Crystal & Space group & Theory & Remark & Density of states within about 0.2 eV of the Fermi energy [states/eV per atom] \\
\hline
IrCo$_2$CuAl$_2$ intermetallic & P-4m2 & DFT (PBEsol) & not the ground state; doubtful & 0.966 \\